First-principles data

rhombohedral BaPdZn2 (R-3m) was studied in DFT-HSE06 (remark: without LO-TO splitting), where its top zone-centre optical mode equals 164 1/cm.